Computed values

galena (PbS) [Fm3̄m], Mo in an interstitial position (Moᵢ) by hybrid DFT (HSE06) => distance from the Mo atom to its nearest neighbour, S (charge +4) 2.33 Å, distance from the Mo atom to its nearest neighbour, S (charge +3) 2.42 Å, distance from the Mo atom to its nearest neighbour, S (charge +2) 2.47 Å, distance from the Mo atom to its nearest neighbour, S (charge +1) 2.48 Å
ordered GeSe₀.₇₅S₀.₂₅ [P1̄], Mo atom occupying a Ge lattice site (Mo_{Ge}), an ordered alloy, on the 2i site with 1 S + 2 Se neighbours at a mean 2.53 Å by DD-RSH-CAM => distance from the Mo atom to its nearest neighbour, S (charge -2) 2.49 Å, displacement of the Mo atom from the lattice site (charge -2) 0.85 Å